r2SCAN+rVV10 run on Pt_2/CH₃–Si(111) (one CH₃ on each top-layer Si atom), most stable structure that is 3D or stands on the surface finished: minimum Pt-Pt interatomic distance in the cluster = 2.31 Å, nearest-neighbour distance to surface H = 2.01 Å, net Bader charge of the cluster = -0.12 e, Hirshfeld-partitioned net spin moment on the supported cluster = 2.0 μ_B, cluster adhesion energy referenced to the unrelaxed gas-phase cluster in its supported shape (positive means bound) = 1.06 eV
DFT (PBEsol) run on a 3-atom Pt cluster on bare β-Mo2N(001), lowest heaped or upright form finished: minimum Pt-Pt interatomic distance in the cluster = 2.45 Å, nearest-neighbour distance to surface N = 2.02 Å, net Bader charge of the cluster = -1.13 e, Hirshfeld-partitioned net spin moment on the supported cluster = 0.0 μ_B, cluster adhesion energy referenced to the unrelaxed gas-phase cluster in its supported shape (positive means bound) = 8.87 eV
r2SCAN+rVV10 run on 3-atom platinum nucleus on the clean TiN(100) surface, most stable structure that is 3D or stands on the surface finished: minimum Pt-Pt interatomic distance in the cluster = 2.48 Å, nearest-neighbour distance to surface N = 2.00 Å, net Bader charge of the cluster = -1.09 e, Hirshfeld-partitioned net spin moment on the supported cluster = 0.0 μ_B, cluster adhesion energy referenced to the unrelaxed gas-phase cluster in its supported shape (positive means bound) = 7.50 eV
r2SCAN+rVV10 run on 5-atom platinum cluster on the (110) surface of tungsten, most stable structure that is 3D or stands on the surface finished: minimum Pt-Pt interatomic distance in the cluster = 2.58 Å, nearest-neighbour distance to surface W = 2.48 Å, net Bader charge of the cluster = -2.95 e, Hirshfeld-partitioned net spin moment on the supported cluster = 0.0 μ_B, cluster adhesion energy referenced to the unrelaxed gas-phase cluster in its supported shape (positive means bound) = 19.19 eV
r2SCAN+rVV10 run on 6-atom Pt cluster on bare W-terminated WC(0001), most stable structure that is 3D or stands on the surface finished: minimum Pt-Pt interatomic distance in the cluster = 2.59 Å, nearest-neighbour distance to surface W = 2.57 Å, net Bader charge of the cluster = -3.49 e, Hirshfeld-partitioned net spin moment on the supported cluster = 0.0 μ_B, cluster adhesion energy referenced to the unrelaxed gas-phase cluster in its supported shape (positive means bound) = 23.17 eV